First-principles data

Calculations on tetragonal BMoW (space group No. 127) with r²SCAN yield a density of 13.18 g/cm³, a cohesive energy of 6.90 eV/atom and a states at Fermi level of 0.62 per eV per atom.
With r²SCAN, we obtain for monoclinic MgOTa (space group No. 11) a density of 9.93 g/cm³, an energy above competing phases of 61 meV/atom, a cohesive energy of 6.09 eV/atom and a states at Fermi level of 0.43 per eV per atom.
Calculations on trigonal Ir2LaO6 (space group No. 162) with r²SCAN yield a volume of 13.6 Å³/atom.
Calculations on rhombohedral Al4Co3 (space group No. 166) with r²SCAN yield a gain of a spin spiral over the lowest collinear order of 0.0 meV per magnetic atom, an angle from collinear of the spiral's nearest spins that turn of 0.00 ° and a twist of the spin spiral of 0 ° per nm.
With r²SCAN, we obtain for tetragonal titanium dodecaberyllide (TiBe12) (space group No. 139) a net moment of 0.00 μB/atom.
With r²SCAN, we obtain for tetragonal FeGaIr2 (space group No. 131) a lead of the best altermagnetic order over the best other of -11.9 meV per magnetic atom.
With r²SCAN, we obtain for Li2Be4SiP2 (space group I4/mmm) a bulk modulus of 72 GPa.
With r²SCAN, we obtain for rhombohedral NaS2Sm(0001) (space group No. 166) a surface energy of 0.53 J/m2.
With the RPA on the spins' coupling (on r2SCAN+U's orbitals), we obtain for tetragonal Co2K2Na4O5 (space group No. 136) a lead of parallel spins by the RPA of -74 meV per magnetic atom.
With PBEsol, we obtain for tetragonal Co2CuIn2NiTi2 (space group No. 115) a volume of 13.8 Å³/atom.
With r²SCAN, we obtain for tau-manganese aluminum(2 0 1) a work function of 4.28 eV.
Calculations on monoclinic Cr2MoO7(1 1 0) (space group No. 8) with r²SCAN yield a surface energy of 0.37 J/m2.
Calculations on Bi3InTe6 (space group P-3m1) with r2SCAN+rVV10 yield an energy of formation of -0.21 eV/atom.
With r²SCAN, we obtain for P3O7 (space group Pnma) a net moment of 0.00 μB/atom.
With r²SCAN, we obtain for Ag4RuO5 (space group P-1) a largest atomic moment of 1.30 μB, a magnetisation of 0.00 T and a lead of parallel spins over the best other order of -64 meV per magnetic atom.
With r²SCAN, we obtain for La4Zn5P (space group Cmcm) an energy of formation of -0.62 eV/atom.